{"formula": "MgSc3Fe2", "sg": "P4/mmm", "case": "(101) surface, 11.9 Å film", "xc": "PBEsol+DMFT", "theoretical band gap Eg [eV]": 0.0}
{"formula": "bismuth(III) sulfide(0001) surface", "sg": "R-3c, No. 167", "case": "12.4 Å slab", "xc": "r2SCAN meta-GGA", "theoretical band gap Eg [eV]": 1.5, "experiment": "bulk Bi2S3 (Pnma): band gap 1.3 eV (direct)"}
{"formula": "Mg3Y2(110) surface", "sg": "P4/mmm, No. 123", "case": "10.5 Å slab", "xc": "DFT (PBEsol)", "theoretical band gap Eg [eV]": 0.0}
{"formula": "ZrNi2Si2", "sg": "P4/nmm, No. 129", "xc": "OFR2", "theoretical band gap Eg [eV]": 0.0}
{"formula": "TiNbSi", "sg": "Ima2, No. 46", "xc": "HSE06 hybrid DFT", "theoretical band gap Eg [eV]": 0.0}
{"formula": "MoReS4", "sg": "Pm", "case": "sheet, 1 layer", "xc": "HSE06+D3(BJ)", "theoretical band gap Eg [eV]": 1.0}
{"formula": "Mo2Al(10-11) surface", "sg": "P-3m1, No. 164", "case": "8.8 Å slab", "xc": "HSE12s", "theoretical band gap Eg [eV]": 0.0}
{"formula": "Ba3Pd2Ge4(110) surface", "sg": "C2/m, No. 12", "case": "4.0 Å slab", "xc": "r2SCAN meta-GGA", "remark": "doubtful: the gap is so narrow that the bands may be crossed or inverted", "theoretical band gap Eg [eV]": 0.0}